a Si vacancy near the interface of nitrided SiO2 on the polar faces of 4H-SiC, 6.4 Å into the 4H-SiC from interface 2, the C face, (000-1), of 4H-SiC against nitrided SiO2, at a site bonded to 4 C by DFT (r2SCAN) (remark: one site in one model; one charge is only metastable; the same calculation in HSE06 missed its lab check) => -3/-4 trap level above the valence band edge of 4H-SiC 2.80 eV